Simulation summary

Within PBEsol, CaGeO (P4/nmm) (constrained to the CaGeN lattice) is found to have a resistivity times mean free path, ρλ (along c) of 32.30 10⁻¹⁶ Ω m².